Relaxed structures from a DFT study of CoCp(CO)2 adsorbed on hydroxylated monoclinic HfO2(001), with 7.6 bridging OH per nm²

They can include metastable forms and reference structures, such as a clean host or a free molecule. Learned potentials proposed many of the starting structures, and made any amorphous part.

A slab (C7CoH21Hf32O74), relaxed in r2SCAN+rVV10 with the first 36 atoms held:
135
Lattice="10.179 0 0 0 10.3684 0 0 0 32" pbc="T T F"
H 3.292 1.962 5
H 8.381 1.962 5.001
H 3.289 7.146 5
H 8.379 7.145 5
O 3.831 1.323 5.473
O 8.92 1.323 5.473
O 3.829 6.508 5.472
O 8.919 6.507 5.472
H 0.565 0.193 5.641
H 5.654 0.192 5.641
H 0.564 5.377 5.64
H 5.653 5.374 5.643
O 4.339 3.885 5.775
O 9.429 3.885 5.775
O 4.34 9.069 5.774
O 9.429 9.069 5.774
O 1.188 0.791 6.1
O 6.277 0.791 6.099
O 1.187 5.975 6.099
O 6.276 5.973 6.1
Hf 2.993 4.966 6.691
Hf 8.083 4.966 6.691
Hf 2.994 10.15 6.691
Hf 8.083 10.15 6.691
Hf 5.069 2.405 6.925
Hf 10.159 2.406 6.925
Hf 5.069 7.59 6.924
Hf 10.158 7.59 6.924
O 1.733 3.438 7.218
O 6.823 3.437 7.218
O 1.733 8.621 7.218
O 6.823 8.621 7.218
O 3.591 1.225 8.029
O 8.681 1.225 8.029
O 3.591 6.409 8.028
O 8.681 6.409 8.028
O 4.032 3.887 8.316
O 9.126 3.888 8.312
O 4.034 9.071 8.308
O 9.123 9.071 8.312
O 0.814 1.644 8.835
O 5.904 1.645 8.835
O 0.816 6.826 8.835
O 5.902 6.831 8.837
Hf 2.46 2.773 9.205
Hf 7.553 2.772 9.201
Hf 2.464 7.955 9.202
Hf 7.552 7.955 9.201
Hf 4.699 0.217 9.653
Hf 9.786 0.218 9.654
Hf 4.699 5.402 9.656
Hf 9.794 5.4 9.658
O 6.392 4.265 9.937
O 1.295 9.442 9.943
O 6.388 9.445 9.942
O 1.3 4.257 9.957
O 3.128 1.329 10.597
O 8.218 1.327 10.595
O 3.127 6.51 10.602
O 8.222 6.51 10.598
O 3.622 3.843 10.887
O 8.718 3.836 10.875
O 3.622 9.02 10.867
O 8.707 9.024 10.877
O 0.362 0.906 11.53
O 5.445 0.897 11.534
O 0.363 6.084 11.541
O 5.449 6.081 11.534
Hf 7.144 4.945 11.815
Hf 2.063 4.952 11.837
Hf 2.053 10.131 11.811
Hf 7.142 10.131 11.816
Hf 4.284 2.402 12.272
Hf 9.388 2.403 12.271
Hf 4.288 7.581 12.272
Hf 9.365 7.577 12.271
O 0.877 3.501 12.636
O 5.967 3.482 12.595
O 0.845 8.696 12.618
O 5.951 8.687 12.619
O 2.702 1.287 13.171
O 7.819 1.274 13.164
O 2.717 6.473 13.185
O 7.78 6.46 13.173
O 8.268 3.943 13.431
O 3.164 9.135 13.409
O 8.256 9.125 13.448
O 3.189 3.966 13.476
O 5.007 1.748 14.245
O 10.098 1.754 14.288
O 10.06 6.947 14.255
O 4.988 6.955 14.277
Hf 6.775 2.747 14.511
Hf 1.662 7.931 14.521
Hf 6.757 7.944 14.549
Hf 1.686 2.77 14.56
Hf 3.755 0.206 14.755
Hf 8.84 0.207 14.789
Hf 8.822 5.398 14.79
Hf 3.735 5.429 14.858
O 0.465 4.399 15.331
O 5.58 4.351 15.259
O 5.599 9.628 15.311
O 0.469 9.573 15.356
H 6.233 10.308 15.642
O 2.436 1.292 15.731
O 7.463 1.265 15.71
H 1.09 5.068 15.706
O 2.246 6.421 15.698
O 7.499 6.494 15.729
H 1.115 10.198 15.744
H 6.151 4.901 15.824
O 2.96 8.978 15.88
O 2.912 3.847 16.036
O 7.991 3.833 15.99
O 8.013 9.035 16.028
H 3.489 3.186 16.426
H 8.544 3.195 16.447
H 8.6 8.361 16.383
H 3.145 8.694 16.787
O 4.652 6.071 17.171
H 6.385 9.376 17.818
H 4.143 0.536 17.9
C 4.424 6.947 17.893
C 5.692 9.463 18.645
C 4.523 10.261 18.68
Co 4.043 8.242 18.925
C 2.404 7.736 19.081
O 1.307 7.412 19.179
C 5.805 8.773 19.906
C 3.888 10.024 19.933
H 6.59 8.079 20.166
H 2.952 0.087 20.253
C 4.703 9.125 20.704
H 4.481 8.76 21.693

A slab (C7CoH21Hf32O74), relaxed in r2SCAN+rVV10 with the first 36 atoms held:
135
Lattice="10.179 0 0 0 10.3684 0 0 0 32" pbc="T T F"
H 3.292 1.962 5
H 8.381 1.962 5.001
H 3.289 7.146 5
H 8.379 7.145 5
O 3.831 1.323 5.473
O 8.92 1.323 5.473
O 3.829 6.508 5.472
O 8.919 6.507 5.472
H 0.565 0.193 5.641
H 5.654 0.192 5.641
H 0.564 5.377 5.64
H 5.653 5.374 5.643
O 4.339 3.885 5.775
O 9.429 3.885 5.775
O 4.34 9.069 5.774
O 9.429 9.069 5.774
O 1.188 0.791 6.1
O 6.277 0.791 6.099
O 1.187 5.975 6.099
O 6.276 5.973 6.1
Hf 2.993 4.966 6.691
Hf 8.083 4.966 6.691
Hf 2.994 10.15 6.691
Hf 8.083 10.15 6.691
Hf 5.069 2.405 6.925
Hf 10.159 2.406 6.925
Hf 5.069 7.59 6.924
Hf 10.158 7.59 6.924
O 1.733 3.438 7.218
O 6.823 3.437 7.218
O 1.733 8.621 7.218
O 6.823 8.621 7.218
O 3.591 1.225 8.029
O 8.681 1.225 8.029
O 3.591 6.409 8.028
O 8.681 6.409 8.028
O 4.034 3.887 8.313
O 9.123 3.888 8.313
O 4.034 9.071 8.311
O 9.123 9.071 8.312
O 0.814 1.644 8.835
O 5.904 1.643 8.834
O 0.814 6.828 8.836
O 5.904 6.827 8.835
Hf 2.463 2.772 9.203
Hf 7.552 2.772 9.203
Hf 2.463 7.955 9.202
Hf 7.552 7.955 9.203
Hf 4.699 0.218 9.655
Hf 9.788 0.218 9.655
Hf 4.701 5.401 9.656
Hf 9.788 5.402 9.656
O 1.298 4.261 9.945
O 6.387 4.257 9.95
O 1.297 9.443 9.945
O 6.387 9.443 9.946
O 3.129 1.327 10.597
O 8.218 1.327 10.597
O 3.13 6.511 10.598
O 8.219 6.511 10.597
O 3.622 3.839 10.878
O 8.712 3.838 10.878
O 3.622 9.023 10.875
O 8.711 9.022 10.878
O 0.359 0.9 11.534
O 5.452 0.906 11.531
O 0.359 6.085 11.538
O 5.453 6.088 11.534
Hf 2.053 4.945 11.82
Hf 7.149 4.95 11.824
Hf 2.054 10.133 11.817
Hf 7.145 10.134 11.819
Hf 4.288 2.399 12.273
Hf 9.376 2.4 12.274
Hf 4.285 7.582 12.269
Hf 9.376 7.584 12.275
O 0.867 3.494 12.616
O 5.951 3.51 12.628
O 0.862 8.689 12.623
O 5.945 8.695 12.622
O 2.712 1.279 13.169
O 7.8 1.283 13.172
O 2.705 6.463 13.172
O 7.804 6.469 13.172
O 3.173 3.943 13.443
O 8.268 3.956 13.444
O 3.173 9.13 13.437
O 8.259 9.135 13.439
O 4.999 1.755 14.268
O 10.086 1.755 14.271
O 4.992 6.943 14.263
O 10.083 6.958 14.284
Hf 1.674 2.758 14.542
Hf 6.769 2.759 14.54
Hf 1.683 7.942 14.535
Hf 6.756 7.95 14.537
Hf 3.746 0.216 14.788
Hf 8.835 0.211 14.796
Hf 3.747 5.394 14.79
Hf 8.829 5.411 14.812
O 0.489 4.404 15.287
O 5.561 4.389 15.338
O 0.494 9.595 15.331
O 5.568 9.584 15.344
O 2.397 1.29 15.716
O 7.473 1.278 15.715
O 2.413 6.486 15.722
O 7.446 6.476 15.703
H 1.082 4.991 15.796
H 6.173 4.991 15.81
H 1.115 10.225 15.756
H 6.192 10.203 15.778
O 7.998 3.834 15.987
O 2.903 3.855 16.009
O 2.919 9.032 15.998
O 8.02 9.018 16.002
H 8.534 8.328 16.433
H 3.483 8.386 16.43
H 3.438 3.207 16.473
H 8.539 3.188 16.451
H 0.405 8.199 17.258
O 10.063 3.165 18.126
H 2.095 6.311 18.13
C 0.364 7.695 18.212
C 9.872 4.281 18.347
O 6.714 5.591 18.498
C 7.853 5.726 18.556
Co 9.555 5.917 18.739
C 1.277 6.73 18.697
C 9.578 7.914 19.237
H 8.724 8.57 19.166
C 0.914 6.401 20.052
C 9.942 7.137 20.39
H 1.422 5.686 20.68
H 9.404 7.099 21.323

A slab (C7CoH21Hf32O74), relaxed in r2SCAN+rVV10 with the first 36 atoms held:
135
Lattice="10.179 0 0 0 10.3684 0 0 0 32" pbc="T T F"
H 3.292 1.962 5
H 8.381 1.962 5.001
H 3.289 7.146 5
H 8.379 7.145 5
O 3.831 1.323 5.473
O 8.92 1.323 5.473
O 3.829 6.508 5.472
O 8.919 6.507 5.472
H 0.565 0.193 5.641
H 5.654 0.192 5.641
H 0.564 5.377 5.64
H 5.653 5.374 5.643
O 4.339 3.885 5.775
O 9.429 3.885 5.775
O 4.34 9.069 5.774
O 9.429 9.069 5.774
O 1.188 0.791 6.1
O 6.277 0.791 6.099
O 1.187 5.975 6.099
O 6.276 5.973 6.1
Hf 2.993 4.966 6.691
Hf 8.083 4.966 6.691
Hf 2.994 10.15 6.691
Hf 8.083 10.15 6.691
Hf 5.069 2.405 6.925
Hf 10.159 2.406 6.925
Hf 5.069 7.59 6.924
Hf 10.158 7.59 6.924
O 1.733 3.438 7.218
O 6.823 3.437 7.218
O 1.733 8.621 7.218
O 6.823 8.621 7.218
O 3.591 1.225 8.029
O 8.681 1.225 8.029
O 3.591 6.409 8.028
O 8.681 6.409 8.028
O 4.034 3.887 8.311
O 9.124 3.888 8.31
O 4.033 9.072 8.315
O 9.124 9.071 8.312
O 0.816 1.644 8.836
O 5.902 1.645 8.837
O 0.813 6.829 8.836
O 5.903 6.83 8.836
Hf 2.463 2.773 9.203
Hf 7.553 2.771 9.2
Hf 2.461 7.956 9.204
Hf 7.552 7.955 9.202
Hf 4.699 0.217 9.656
Hf 9.794 0.215 9.656
Hf 4.698 5.402 9.655
Hf 9.787 5.402 9.655
O 1.298 4.263 9.943
O 6.388 4.263 9.94
O 6.39 9.446 9.942
O 1.302 9.441 9.952
O 3.129 1.327 10.6
O 8.222 1.324 10.594
O 3.128 6.513 10.599
O 8.217 6.511 10.598
O 3.62 3.839 10.873
O 8.709 3.838 10.868
O 3.625 9.024 10.887
O 8.716 9.021 10.878
O 0.364 0.896 11.534
O 5.447 0.894 11.538
O 0.359 6.088 11.538
O 5.445 6.081 11.537
Hf 2.055 4.95 11.817
Hf 7.144 4.947 11.812
Hf 2.064 10.136 11.833
Hf 7.143 10.128 11.817
Hf 4.279 2.395 12.272
Hf 9.375 2.393 12.261
Hf 4.287 7.585 12.278
Hf 9.384 7.591 12.275
O 0.857 3.502 12.609
O 5.955 3.497 12.61
O 0.873 8.69 12.633
O 5.969 8.663 12.61
O 2.708 1.283 13.178
O 7.794 1.283 13.161
O 2.707 6.471 13.175
O 7.811 6.461 13.173
O 3.164 3.947 13.43
O 8.271 3.944 13.427
O 8.266 9.137 13.44
O 3.186 9.145 13.468
O 4.976 1.776 14.267
O 10.064 1.763 14.256
O 5.009 6.923 14.271
O 10.082 6.965 14.284
Hf 6.769 2.74 14.515
Hf 1.648 2.765 14.535
Hf 6.775 7.933 14.534
Hf 1.68 7.96 14.555
Hf 3.74 0.238 14.843
Hf 8.822 0.216 14.799
Hf 3.74 5.392 14.778
Hf 8.851 5.388 14.771
O 0.519 4.449 15.299
O 5.562 4.398 15.322
O 5.578 9.549 15.277
O 0.473 9.588 15.341
H 6.211 5.07 15.629
O 7.394 1.224 15.685
O 2.306 1.28 15.7
H 1.142 5.091 15.707
O 7.484 6.441 15.73
O 2.396 6.469 15.726
H 6.189 10.19 15.705
H 1.09 10.231 15.757
O 8.062 3.781 15.899
O 2.941 3.83 16.001
O 2.912 9.033 16.024
O 8.015 9.006 15.998
H 3.517 3.142 16.344
H 8.6 8.368 16.413
H 3.465 8.387 16.47
H 7.804 3.699 16.827
O 4.74 1.091 17.219
C 5.391 1.825 17.834
H 6.731 5.602 17.829
H 4.203 4.675 18.116
O 8.691 1.328 18.596
C 7.735 1.96 18.655
C 6.347 5.01 18.65
Co 6.305 2.916 18.774
C 5.021 4.535 18.809
C 7.088 4.535 19.77
H 8.144 4.691 19.936
C 4.932 3.82 20.058
H 4.046 3.338 20.439
C 6.205 3.827 20.655
H 6.483 3.354 21.583

A slab (C7CoH21Hf32O74), relaxed in r2SCAN+rVV10 with the first 36 atoms held:
135
Lattice="10.179 0 0 0 10.3684 0 0 0 32" pbc="T T F"
H 3.292 1.962 5
H 8.381 1.962 5.001
H 3.289 7.146 5
H 8.379 7.145 5
O 3.831 1.323 5.473
O 8.92 1.323 5.473
O 3.829 6.508 5.472
O 8.919 6.507 5.472
H 0.565 0.193 5.641
H 5.654 0.192 5.641
H 0.564 5.377 5.64
H 5.653 5.374 5.643
O 4.339 3.885 5.775
O 9.429 3.885 5.775
O 4.34 9.069 5.774
O 9.429 9.069 5.774
O 1.188 0.791 6.1
O 6.277 0.791 6.099
O 1.187 5.975 6.099
O 6.276 5.973 6.1
Hf 2.993 4.966 6.691
Hf 8.083 4.966 6.691
Hf 2.994 10.15 6.691
Hf 8.083 10.15 6.691
Hf 5.069 2.405 6.925
Hf 10.159 2.406 6.925
Hf 5.069 7.59 6.924
Hf 10.158 7.59 6.924
O 1.733 3.438 7.218
O 6.823 3.437 7.218
O 1.733 8.621 7.218
O 6.823 8.621 7.218
O 3.591 1.225 8.029
O 8.681 1.225 8.029
O 3.591 6.409 8.028
O 8.681 6.409 8.028
O 4.034 3.887 8.312
O 9.123 3.887 8.311
O 4.036 9.072 8.31
O 9.122 9.072 8.313
O 0.813 1.646 8.837
O 5.904 1.643 8.836
O 0.814 6.829 8.836
O 5.903 6.829 8.835
Hf 2.463 2.771 9.201
Hf 7.553 2.772 9.203
Hf 2.464 7.955 9.201
Hf 7.551 7.957 9.204
Hf 4.704 0.215 9.657
Hf 9.788 0.218 9.655
Hf 4.698 5.402 9.655
Hf 9.788 5.401 9.655
O 1.296 4.257 9.946
O 6.387 4.26 9.945
O 1.303 9.451 9.936
O 6.391 9.444 9.952
O 3.131 1.326 10.597
O 8.218 1.327 10.599
O 3.129 6.511 10.596
O 8.217 6.513 10.598
O 3.619 3.839 10.875
O 8.711 3.837 10.874
O 3.628 9.021 10.872
O 8.713 9.024 10.882
O 0.359 0.897 11.538
O 5.451 0.898 11.541
O 0.354 6.079 11.536
O 5.452 6.087 11.533
Hf 2.052 4.947 11.818
Hf 7.146 4.949 11.817
Hf 2.054 10.128 11.812
Hf 7.154 10.137 11.832
Hf 4.279 2.397 12.268
Hf 9.377 2.399 12.274
Hf 4.298 7.587 12.27
Hf 9.373 7.584 12.272
O 0.861 3.506 12.63
O 5.94 3.511 12.617
O 0.882 8.656 12.59
O 5.967 8.683 12.627
O 2.696 1.278 13.169
O 7.807 1.29 13.177
O 2.724 6.459 13.167
O 7.798 6.47 13.175
O 3.168 3.944 13.441
O 8.255 3.954 13.429
O 3.18 9.128 13.426
O 8.279 9.15 13.461
O 4.972 1.772 14.258
O 10.074 1.778 14.28
O 5.001 6.947 14.283
O 10.095 6.929 14.263
Hf 1.674 2.755 14.55
Hf 6.749 2.762 14.53
Hf 1.683 7.93 14.512
Hf 6.78 7.946 14.551
Hf 3.744 0.211 14.776
Hf 8.829 0.243 14.84
Hf 3.753 5.392 14.787
Hf 8.838 5.389 14.789
O 0.52 9.573 15.234
O 0.489 4.402 15.344
O 5.574 4.405 15.344
O 5.566 9.586 15.321
O 2.393 1.274 15.723
O 7.357 1.253 15.685
O 2.39 6.46 15.718
O 7.486 6.458 15.722
H 1.117 10.201 15.69
H 6.189 10.246 15.707
H 1.117 5.031 15.758
H 6.201 5.026 15.771
O 2.929 3.838 16
O 8.026 3.811 15.978
O 2.938 9.009 15.991
O 8.017 9.02 16.005
H 3.553 8.357 16.34
H 3.487 3.188 16.434
H 8.567 3.174 16.453
H 8.554 8.403 16.511
O 9.672 0.956 17.185
H 1.554 7.302 17.775
C 9.807 0.113 17.977
H 2.474 9.744 18.372
C 1.371 7.836 18.697
C 1.876 9.13 19.029
Co 10.011 9.208 19.073
C 8.313 8.962 19.254
O 7.184 8.803 19.38
H 0.017 6.492 19.842
C 0.581 7.411 19.787
C 1.453 9.467 20.359
C 0.641 8.416 20.821
H 1.682 0.012 20.883
H 0.128 8.373 21.769

A slab (C7CoH21Hf32O74), relaxed in r2SCAN+rVV10 with the first 36 atoms held:
135
Lattice="10.179 0 0 0 10.3684 0 0 0 32" pbc="T T F"
H 3.292 1.962 5
H 8.381 1.962 5.001
H 3.289 7.146 5
H 8.379 7.145 5
O 3.831 1.323 5.473
O 8.92 1.323 5.473
O 3.829 6.508 5.472
O 8.919 6.507 5.472
H 0.565 0.193 5.641
H 5.654 0.192 5.641
H 0.564 5.377 5.64
H 5.653 5.374 5.643
O 4.339 3.885 5.775
O 9.429 3.885 5.775
O 4.34 9.069 5.774
O 9.429 9.069 5.774
O 1.188 0.791 6.1
O 6.277 0.791 6.099
O 1.187 5.975 6.099
O 6.276 5.973 6.1
Hf 2.993 4.966 6.691
Hf 8.083 4.966 6.691
Hf 2.994 10.15 6.691
Hf 8.083 10.15 6.691
Hf 5.069 2.405 6.925
Hf 10.159 2.406 6.925
Hf 5.069 7.59 6.924
Hf 10.158 7.59 6.924
O 1.733 3.438 7.218
O 6.823 3.437 7.218
O 1.733 8.621 7.218
O 6.823 8.621 7.218
O 3.591 1.225 8.029
O 8.681 1.225 8.029
O 3.591 6.409 8.028
O 8.681 6.409 8.028
O 4.034 3.887 8.311
O 9.124 3.887 8.31
O 4.033 9.072 8.315
O 9.126 9.072 8.311
O 0.816 1.643 8.836
O 5.902 1.645 8.837
O 0.814 6.829 8.835
O 5.903 6.83 8.836
Hf 2.465 2.771 9.203
Hf 7.553 2.77 9.2
Hf 2.46 7.957 9.205
Hf 7.553 7.955 9.201
Hf 4.699 0.217 9.657
Hf 9.795 0.215 9.658
Hf 4.699 5.402 9.654
Hf 9.788 5.402 9.653
O 1.298 4.26 9.944
O 6.388 4.26 9.941
O 6.392 9.448 9.939
O 1.302 9.442 9.956
O 3.129 1.326 10.602
O 8.222 1.325 10.596
O 3.128 6.513 10.598
O 8.219 6.511 10.595
O 3.622 3.836 10.873
O 8.709 3.838 10.87
O 3.624 9.026 10.887
O 8.718 9.021 10.874
O 0.364 0.898 11.541
O 5.449 0.895 11.539
O 0.363 6.088 11.532
O 5.445 6.081 11.535
Hf 2.056 4.948 11.815
Hf 7.142 4.946 11.813
Hf 2.067 10.137 11.838
Hf 7.145 10.127 11.815
Hf 4.285 2.395 12.275
Hf 9.369 2.395 12.266
Hf 4.286 7.586 12.274
Hf 9.388 7.588 12.27
O 0.851 3.51 12.617
O 5.953 3.499 12.618
O 0.877 8.686 12.632
O 5.97 8.662 12.6
O 2.717 1.286 13.184
O 7.79 1.277 13.166
O 2.707 6.47 13.173
O 7.816 6.46 13.165
O 3.166 3.949 13.427
O 8.26 3.946 13.431
O 8.269 9.128 13.431
O 3.191 9.148 13.473
O 4.984 1.777 14.284
O 10.062 1.771 14.263
O 5.008 6.925 14.257
O 10.094 6.946 14.279
Hf 1.657 2.761 14.531
Hf 6.767 2.756 14.541
Hf 6.778 7.925 14.518
Hf 1.687 7.952 14.553
Hf 8.828 0.21 14.787
Hf 3.748 5.393 14.773
Hf 8.849 5.39 14.779
Hf 3.742 0.239 14.86
O 0.497 4.412 15.341
O 5.582 4.41 15.315
O 5.586 9.538 15.262
O 0.472 9.584 15.33
O 2.287 1.272 15.698
O 7.475 1.283 15.709
H 6.217 5.061 15.69
O 7.474 6.44 15.716
O 2.402 6.459 15.723
H 1.089 10.23 15.743
H 1.124 5.046 15.752
H 6.174 10.117 15.782
O 2.949 3.823 15.99
O 8.043 3.836 15.986
O 2.907 9.024 16.023
O 8.001 9.012 15.988
H 3.535 3.151 16.348
H 8.606 3.177 16.402
H 8.562 8.384 16.449
H 3.445 8.385 16.495
O 4.655 0.944 17.175
C 5.217 1.703 17.854
H 6.548 5.455 17.866
H 3.981 4.609 18.11
O 8.562 1.461 18.582
C 7.54 1.979 18.67
C 6.116 4.909 18.691
Co 6.049 2.819 18.824
C 4.781 4.458 18.82
C 6.823 4.43 19.831
H 7.877 4.57 20.017
C 4.653 3.746 20.068
H 3.752 3.276 20.429
C 5.909 3.74 20.699
H 6.157 3.272 21.638

A slab (C7CoH21Hf32O74), relaxed in r2SCAN+rVV10 with the first 36 atoms held:
135
Lattice="10.179 0 0 0 10.3684 0 0 0 32" pbc="T T F"
H 3.292 1.962 5
H 8.381 1.962 5.001
H 3.289 7.146 5
H 8.379 7.145 5
O 3.831 1.323 5.473
O 8.92 1.323 5.473
O 3.829 6.508 5.472
O 8.919 6.507 5.472
H 0.565 0.193 5.641
H 5.654 0.192 5.641
H 0.564 5.377 5.64
H 5.653 5.374 5.643
O 4.339 3.885 5.775
O 9.429 3.885 5.775
O 4.34 9.069 5.774
O 9.429 9.069 5.774
O 1.188 0.791 6.1
O 6.277 0.791 6.099
O 1.187 5.975 6.099
O 6.276 5.973 6.1
Hf 2.993 4.966 6.691
Hf 8.083 4.966 6.691
Hf 2.994 10.15 6.691
Hf 8.083 10.15 6.691
Hf 5.069 2.405 6.925
Hf 10.159 2.406 6.925
Hf 5.069 7.59 6.924
Hf 10.158 7.59 6.924
O 1.733 3.438 7.218
O 6.823 3.437 7.218
O 1.733 8.621 7.218
O 6.823 8.621 7.218
O 3.591 1.225 8.029
O 8.681 1.225 8.029
O 3.591 6.409 8.028
O 8.681 6.409 8.028
O 4.035 3.888 8.312
O 9.123 3.887 8.312
O 4.034 9.071 8.312
O 9.123 9.072 8.311
O 0.814 1.645 8.838
O 5.904 1.642 8.834
O 0.813 6.83 8.836
O 5.905 6.827 8.834
Hf 2.464 2.772 9.203
Hf 7.552 2.772 9.202
Hf 2.463 7.955 9.203
Hf 7.553 7.955 9.202
Hf 4.699 0.217 9.656
Hf 9.789 0.217 9.655
Hf 4.7 5.402 9.656
Hf 9.789 5.401 9.655
O 1.302 4.264 9.941
O 6.387 4.259 9.948
O 1.299 9.444 9.947
O 6.386 9.44 9.948
O 3.129 1.327 10.598
O 8.22 1.327 10.596
O 3.13 6.511 10.598
O 8.219 6.51 10.598
O 3.624 3.838 10.875
O 8.712 3.839 10.874
O 3.623 9.023 10.88
O 8.712 9.021 10.874
O 0.357 0.896 11.539
O 5.453 0.904 11.532
O 0.36 6.083 11.535
O 5.451 6.089 11.536
Hf 7.146 4.95 11.821
Hf 2.059 4.951 11.816
Hf 2.053 10.129 11.822
Hf 7.145 10.13 11.818
Hf 4.288 2.398 12.27
Hf 9.377 2.403 12.269
Hf 4.289 7.586 12.278
Hf 9.378 7.583 12.273
O 0.872 3.495 12.605
O 5.95 3.506 12.624
O 0.866 8.681 12.623
O 5.947 8.697 12.632
O 2.712 1.278 13.171
O 7.8 1.283 13.168
O 2.711 6.465 13.176
O 7.801 6.468 13.175
O 3.178 3.947 13.436
O 8.265 3.954 13.434
O 3.17 9.129 13.446
O 8.264 9.133 13.432
O 4.997 1.754 14.272
O 10.086 1.774 14.271
O 5.001 6.945 14.275
O 10.087 6.946 14.272
Hf 1.681 2.761 14.525
Hf 6.771 2.754 14.537
Hf 1.672 7.943 14.553
Hf 6.774 7.948 14.552
Hf 3.745 0.211 14.795
Hf 8.835 0.218 14.782
Hf 3.751 5.402 14.786
Hf 8.834 5.404 14.798
O 0.501 4.406 15.292
O 5.567 4.388 15.335
O 0.495 9.61 15.298
O 5.569 9.583 15.348
O 2.394 1.297 15.719
O 7.479 1.285 15.717
H 1.105 5.029 15.747
O 2.401 6.466 15.728
O 7.476 6.476 15.721
H 6.182 4.985 15.808
H 1.109 10.216 15.761
H 6.194 10.2 15.783
O 2.929 3.842 16.001
O 8.004 3.835 15.967
O 2.914 9.031 16.005
O 8.022 9.039 15.983
H 3.508 3.178 16.385
H 8.521 3.261 16.537
H 3.454 8.387 16.469
H 8.596 8.433 16.463
H 0.533 2.624 17.611
O 10.035 7.546 17.574
C 9.864 6.513 18.066
H 2.151 4.675 18.151
C 0.508 3.224 18.507
C 7.91 5.11 18.71
O 6.765 5.177 18.653
C 1.382 4.297 18.809
Co 9.625 5.008 18.828
C 9.783 3.102 19.597
H 8.964 2.402 19.663
C 1.062 4.792 20.124
C 10.148 4.054 20.612
H 1.556 5.611 20.622
H 9.646 4.196 21.555
